First-principles data

a w-AlN(0001) parallel-plate capacitor (WSi₂(110) plates, shorted, V = 0) (8 cation planes thick, tetragonal WSi2 strained to fit the film, abrupt single-domain model) was studied in PBEsol on r2SCAN+rVV10 geometries (remark: not checked against measurements; an electrode reconstructed), where its out-of-plane electric field in the film (negative if it opposes the polarization) equals 1.8 MV/cm.
a short-circuited metal-insulator-metal stack (metal: Cu(110), insulator: wurtzite AlN(0001)) (monodomain ferroelectric 8 cation layers thick, fcc Cu constrained to its in-plane lattice, abrupt interfaces) was studied in RPBE on r2SCAN+rVV10 geometries (remark: not checked against measurements), where its out-of-plane electric field in the film (negative if it opposes the polarization) equals -6.3 MV/cm.
Within RPBE on r2SCAN+rVV10 geometries, a short-circuited W(110)/Hf₀.₅Zr₀.₅O₂(001)/W(110) capacitor with a polar Pca2_1 film (8 cation layers, chemically ordered alloy, -2% biaxial epitaxial strain, body-centered cubic W strained into lattice match with the film, sharp-interface monodomain model, P relative to Fm-3m fluorite) (remark: not checked against measurements) is found to have an out-of-plane electric field in the film (negative if it opposes the polarization) of 1.2 MV/cm.
Within LDA on r2SCAN+rVV10 geometries, tetragonal (P4mm) KNbO₃(001) sandwiched between short-circuited Al(001) electrodes (17 cation planes thick, ending in KO, fcc Al strained to fit the film, abrupt single-domain model) (remark: not checked against measurements; an electrode reconstructed; sensitive to the k-mesh; carriers spilled into the film in r2SCAN+rVV10, so barriers and fields reflect a pinned band edge, not the interface) is found to have an out-of-plane electric field in the film (negative if it opposes the polarization) of -0.7 MV/cm.
Within TASK on r2SCAN+rVV10 geometries, a shorted capacitor of monoclinic (P21/c) ZrO2 (001) between Ti-ended TiN(111) electrodes (8 cation planes thick, clamped to the polar phase's lattice, twofold axis a along the polar phase's long axis, rock-salt TiN strained to fit the film, abrupt single-domain model) (remark: not checked against measurements) is found to have an out-of-plane electric field in the film (magnitude) of 0.0 MV/cm.
a short-circuited metal-insulator-metal stack (metal: Pt(111), insulator: wurtzite Al₀.₆₇Sc₀.₃₃N(0001)) (8 cation planes thick, ordered alloy with zigzag chains of the rarer cation, fcc Pt strained to fit the film, abrupt single-domain model, with 2/3 N added for each outermost cation at its top interface, polarized toward the top interface) was studied in LDA on r2SCAN+rVV10 geometries (remark: not checked against measurements), where its out-of-plane electric field in the film (negative if it opposes the polarization) equals 2.1 MV/cm.
(001)-oriented polar orthorhombic ZrO₂ (space group Pca2_1) between short-circuited vanadium-terminated VN(111) electrodes (d = 8 cation planes, B1-phase VN strained to be commensurate with the film, one domain, abrupt junctions, P referred to the cubic fluorite parent phase) was studied in LDA on r2SCAN+rVV10 geometries (remark: not checked against measurements; the electrode is strained by up to 5.0%), where its out-of-plane electric field in the film (negative if it opposes the polarization) equals 1.2 MV/cm.
Within r2SCAN+rVV10, a w-GaN(0001) parallel-plate capacitor (WSi₂(110) plates, shorted, V = 0) (8 cation planes thick, tetragonal WSi2 strained to fit the film, abrupt single-domain model) (remark: not checked against measurements; the electrode is strained by up to 6.1%; an electrode reconstructed) is found to have an out-of-plane electric field in the film (negative if it opposes the polarization) of 5.1 MV/cm.